Calculations on Nb on Zr's site next to Y on Zr's site in monoclinic ZrO2 (P21/c) (charge 0, atom: Nb with 7 O at 1.89 to 2.27 Å, part of the defect) with PBEsol ΔSCF on r2SCAN geometries (remark: such values missed their lab check, which had only other elements) yield a core-level Nb 3d binding-energy shift (relative to Nb on Zr's site at charge +1) of -0.25 eV.